Simulation summary

VFeGa in I4mm / MACE-MPA-0 (machine-learned potential) / compression modulus: 138 GPa
MoNaKO2F4 (100) in P4/nmm, 9.0 Å thick film / BEEF-vdW (remark: doubtful: it includes the strain energy of another functional's geometry) / γ_surf: 0.30 J m⁻²